Simulation summary

WS3 in Amm2 was studied in r2SCAN+rVV10, where its ΔEf equals -0.3 eV per atom.
Within r2SCAN+U, monoclinic Ca8Ni15O20(PO6)(O2)7 in Pm (remark: the magnetic order is undecided) is found to have a net magnetic moment μ of 0.0 μB per atom.
trigonal Mo3S8 in P3m1 was studied in r2SCAN+rVV10, where its mass per unit volume equals 3.49 g/cm3, its decomposition energy (negative if stable) equals 48 meV per atom and its cohesive energy of the solid equals 4.62 eV per atom.
Within r2SCAN+rVV10, the (111) cubic Zn2InCl5 surface in Fd-3m is found to have an ionisation energy of 6.1 eV.
Within r2SCAN, cubic MgSeO4·2H2O in I-43d is found to have a net magnetic moment μ of 0.0 μB per atom.
tetragonal LaPd2Ga2 in I4/mmm was studied in r2SCAN, where its ΔEf equals -0.8 eV per atom.
Within r2SCAN, orthorhombic CaLaNi4Si4 in Cmmm is found to have a G-modulus of 57 GPa and a Young's modulus of elasticity of 147 GPa.
rhombohedral Ni3Ga3Ge2 in R3m was studied in r2SCAN, where its atomic volume equals 14 A^3/atom.
Within r2SCAN, the (110) orthorhombic RaNi2P4 surface in Immm (spin-unpolarized) is found to have a surface energy of 0.6 J/m².
Within r2SCAN, rhombohedral Sc4Zr3MoN8 in R-3m is found to have a net magnetic moment μ of 0.1 μB per atom.
Within r2SCAN, tetragonal ordered Hf0.5Zr0.5O2 in P-4m2 is found to have an atomic volume of 11 A^3/atom.
monoclinic Cu3Ga7Al4(NH3)4Se18 in C2 was studied in rev-vdW-DF2, where its net magnetic moment μ equals 0.0 μB per atom.
Hf11Al3B16 in P-3m1 was studied in r2SCAN, where its atomic volume equals 12 A^3/atom.
LiGa2SbSe2 in P63mc was studied in G0W0 with spin-orbit coupling, where its calculated band-gap energy equals 2.2 eV.
cubic TaVSiO7 in P2_13 was studied in r2SCAN, where its net magnetic moment μ equals 0.0 μB per atom.
MgGa2Te4 in I-4 was studied in r2SCAN+rVV10, where its hydrogenic donor ionization energy ED equals 54.1 meV, its effective Bohr radius of a hydrogenic donor equals 13.0 Å and its static dielectric constant for point-charge screening equals 10.3.